DFT results

| Crystal | Case | Theory | Remark | Result |
|---|---|---|---|---|
| amorphous indium gallium zinc oxide with an atomic ratio of In:Ga:Zn = 1:4:1 | nearest metal to an H on metal at an O vacancy holding two H (charge 0) | DFT-r2SCAN | such values missed their lab check; a learned potential made the glass; some sites include a lasting rearrangement of the glass | size of the quadrupole coupling C_Q of ⁷¹Ga (mean over 11 sites where that is Ga) 22.9 MHz; size of the quadrupole coupling C_Q of ⁷¹Ga (lowest of 11 sites where that is Ga) 16.8 MHz; size of the quadrupole coupling C_Q of ⁷¹Ga (highest of 11 sites where that is Ga) 28.6 MHz; scatter (1σ) of the size of the quadrupole coupling C_Q of ⁷¹Ga (over 11 sites where that is Ga) 4.3 MHz |
| amorphous In-Ga-Zn oxide (In:Ga:Zn = 1:2:1) | metal with a share of the trapped electrons at interstitial H (charge -1; with two electrons trapped on metals) | HSE06 on r2SCAN geometries | such values missed their lab check; a learned potential made the glass; some sites may ionize in a larger cell; most sites include a lasting rearrangement of the glass; most sites are probably less stable than at charge +1 | size of the quadrupole coupling C_Q of ⁷¹Ga (mean over 17 sites where that is Ga) 21.6 MHz; size of the quadrupole coupling C_Q of ⁷¹Ga (lowest of 17 sites where that is Ga) 8.4 MHz; size of the quadrupole coupling C_Q of ⁷¹Ga (highest of 17 sites where that is Ga) 29.1 MHz; scatter (1σ) of the size of the quadrupole coupling C_Q of ⁷¹Ga (over 17 sites where that is Ga) 6.6 MHz |